Simulation summary

When a single Pb adatom on monolayer MoSe2 is calculated with transition-state theory on r2SCAN+rVV10 (remark: this method missed its lab check on barriers; the prefactor is assumed, and may be tenfold off), the Γ_hop per path in the easiest direction at 25 °C is 1e+10 s⁻¹, the Γ_hop per path in the easiest direction at 100 °C is 4.7e+10 s⁻¹ and the Γ_hop per path in the easiest direction at 250 °C is 2.9e+11 s⁻¹.